DFT results

At the HSE06 ΔSCF on r²SCAN geometries level, the N–Sn complex (NO–SnGa) in GaInO4Zn [P2/m] (Ga and Zn ordered in rows, charge 0, on the O site with 2 Ga at 1.88 to 2.15 Å and 2 Zn at 1.97 Å, atom: Sn with 4 O at 1.99 to 2.05 Å and 1 N at 2.06 Å, part of the defect) (remark: such values missed their lab check, which had only other elements) shows a Sn 3d BE shift referenced to the tin-on-gallium defect with charge +1 of -1.05 eV.
At the HSE06 ΔSCF on r²SCAN geometries level, the F–Sn complex (FO–SnHf) in monoclinic HfO2 [P21/c] (charge -1, on the O site with 3 Hf at 2.04 to 2.14 Å, atom: Sn with 6 O at 2.12 to 2.66 Å and 1 F at 2.38 Å, part of the defect) (remark: such values missed their lab check, which had only other elements) shows a Sn 3d BE shift referenced to the tin-on-hafnium defect with charge 0 of -1.99 eV.
At the HSE06 ΔSCF on r²SCAN geometries level, the H–H complex (H_i–H_i) in α-OSn [P4/nmm] (charge +2, atom: Sn with 3 O at 2.11 to 2.22 Å, 2.5 Å from the defect) (remark: such values missed their lab check, which had only other elements) shows a Sn 3d core-level shift relative to the perfect crystal of 0.49 eV.
At the PBEsol ΔSCF on r²SCAN geometries level, a Sn atom occupying a Zr lattice site (SnZr) in monoclinic O2Zr [P21/c] (charge -2, atom: Sn with 7 O at 2.14 to 2.60 Å, part of the defect) (remark: such values missed their lab check, which had only other elements) shows a Sn 3d BE shift referenced to the tin-on-zirconium defect with charge 0 of -2.02 eV.
At the HSE06 ΔSCF level, a Sn atom (bonded to 6 O at 1.98 to 2.12 Å; 1.3 Å into the rutile SnO2 from the interface) in a stack of amorphous SiO2 on rutile SnO2(101) (remark: atoms' shifts narrowly missed their lab check; one small model of the interface) shows a core-level Sn 3d binding-energy shift (relative to the mean line inside the rutile SnO2) of 0.36 eV.
According to r²SCAN ΔSCF, the Sn–H complex (Sn_Si–H_i) in diamond cubic Si (charge -1, atom: Sn with 4 Si at 2.56 to 2.70 Å, part of the defect) (remark: such values missed their lab check, which had only other elements; one k-point can split like atoms by about 0.3 eV) has a Sn 3d BE shift referenced to the tin-on-silicon defect with charge 0 of -0.71 eV, an initial-state component of the Sn 3d XPS chemical shift, referenced to tin substituting for silicon in the 0 charge state of -0.62 eV and a core-hole screening contribution to the Sn 3d binding-energy shift with respect to substitutional Sn_Si with charge 0 of -0.09 eV.
At the r²SCAN ΔSCF level, the N–Nb complex (NO–NbSn) in cassiterite (O2Sn) (charge 0, atom: Sn with 5 O at 2.05 to 2.08 Å and 1 N at 2.08 Å, 2.1 Å from the defect) (remark: such values missed their lab check, which had only other elements) shows a Sn 3d core-level shift relative to the perfect crystal of -0.22 eV, a Sn 3d initial-state CLS vs. defect-free bulk of -0.11 eV and a screening contribution to the Sn 3d binding-energy shift with respect to the pristine crystal of -0.11 eV.
At the r²SCAN ΔSCF level, the O–Sn complex (OC–SnC) in C [Fd-3m] (charge 0, atom: Sn with 1 O at 1.88 Å and 6 C at 1.90 to 2.49 Å, part of the defect) (remark: such values missed their lab check, which had only other elements) shows a Sn 3d BE shift referenced to the tin-on-carbon defect with charge 0 of 0.16 eV, an initial-state component of the Sn 3d XPS chemical shift, referenced to tin substituting for carbon in the 0 charge state of 0.06 eV and a core-hole screening contribution to the Sn 3d binding-energy shift with respect to substitutional Sn_C with charge 0 of 0.10 eV.